{"formula": "Cd3MoN4", "sg": "Pmn21", "xc": "r2SCAN+rVV10", "atomic volume [A^3/atom]": 15}